First-principles data

Calculations on Cd3TeO6 in P21/c with HSE06 yield a theoretical least direct gap of 2.38 eV.
Calculations on rhombohedral CsTl₄Cl₅ in R3̄m with HSE06 yield a theoretical least direct gap of 3.57 eV.